YGeS [P4/nmm] | DFT (r2SCAN) | volume 21 Å³ per atom
Sc3CF3 [R-3] | r2SCAN+D3(BJ) | volume 13 Å³ per atom
Al2Mo4W [R3m] | DFT (r2SCAN) | volume 15 Å³ per atom
Ti5In2Sn(100) surface [I4/mmm], 10.3 Å slab | DFT-LDA (remark: doubtful: it includes the strain energy of another functional's geometry) | surface energy 1.7 J/m²
Ag3Pd3Cd2 [Fmmm] | DFT (r2SCAN) | formation energy -0.2 eV per atom
Cu7PtAu [Imm2] | DFT (PBEsol) | density of states within about 0.4 eV of the Fermi level 0.316 states/eV per atom | energy of mixing from Pt8Au and Cu8Au in the Immm structure -60.52 meV/atom
Pt3Cu4 [I4/mmm], (100) surface, 5.5 Å film | DFT (PBEsol) | work function 5.5 eV
CuPtF6 [R-3], (10-10) surface, 5.8 Å film | hybrid DFT (HSE06) | magnetic moment 0.1 μB per atom
Ti5PtZn2 [I4/mmm] | HISS | density of states within about 0.2 eV of the Fermi level 0.851 states/eV per atom
YHf5N6 [C2/m] | HSEsol | calculated band gap 0.0 eV
ordered Hg0.5Zn0.5Te(100) surface [Pmn21], 6.6 Å slab | DFT-LDA | calculated smallest direct gap 1.278 eV
Ca2Ag3AlSn4 [P-4m2], neutral silver interstitial, vs. pure elements, 30 atoms/cell | hybrid DFT (HSE06) (remark: doubtful: it includes the strain energy of another functional's geometry) | formation energy 1.4 eV
NaPbIrH6(110) surface [F-43m], 7.8 Å slab | HISS | calculated band gap 3.0 eV
Ta5Mo4Co [P4/mmm] | hybrid DFT (HSE06) | calculated band gap 0.0 eV
NiCdF6 [R-3], Ag substituting for Cd, 1 in 4 | r2SCAN+rVV10 | calculated widest gap near the Fermi level 0.615 eV | calculated gap between filled and empty levels 0.000 eV
ordered Sn0.75Ge0.25O2 [Cm], neutral germanium interstitial, calculated in a cell of 36 atoms | OFR2 (remark: doubtful: the moment doesn't fit the electron count, so bands are partly filled on this k-mesh) | net spin moment of the cell 0.741 μB | largest spin moment on one atom 0.285 μB